At the r2SCAN+U level, CrWO4 [Cmmm] shows a D_calc of 7.78 g/cm^3 and an E_hull (compound itself excluded from the hull) of -25 meV per atom.
According to r2SCAN+rVV10, Cs2ScGaBr6 [Fm-3m] has a D_calc of 4.10 g/cm^3, an E_hull (compound itself excluded from the hull) of 56 meV per atom and an atomization energy per atom of 3.52 eV atom⁻¹.
According to r2SCAN, Zr2Ge [I4/mmm] has a cell volume per atom of 20.0 A^3/atom.
At the a test of r2SCAN's magnetic order (no splitting calculated) level, SrCaCo2O5 [Pmc2_1] shows an average altermagnetic spin splitting (HSE06) of 0.000 eV.
According to PBE, K2TiS3 [Cmc2_1] has a cell volume per atom of 27.3 A^3/atom.
At the r2SCAN+U level, Mg2CoFe3O6 [C2/m] shows a magnetic moment of 0.00 μB/atom.
At the DD-r2SCANH level, Mg16Ti3Si5O32 [Pm] shows a computed E_gap of 8.37 eV.
At the r2SCAN level, Y3Fe2Co7 [R-3m] shows a formation energy per atom of -0.12 eV atom⁻¹.
At the HSE06+D3 level, Mg5ZnBi4 [P3m1] shows a D_calc of 6.69 g/cm^3 and an E_hull (compound itself excluded from the hull) of 19 meV per atom.
At the r2SCAN level, LiYbAs [P-62m] (non-spin-polarized) shows a modulus of rigidity (G) of 42 GPa and an elastic modulus (E) of 99 GPa.
At the r2SCAN+U level, CuNiF6 [P-1] shows a D_calc of 4.55 g/cm^3 and an E_hull (compound itself excluded from the hull) of 27 meV per atom.
At the r2SCAN+rVV10 level, Tl2Pt3S4 [Immm] shows a modulus of rigidity (G) of 19 GPa and an elastic modulus (E) of 54 GPa.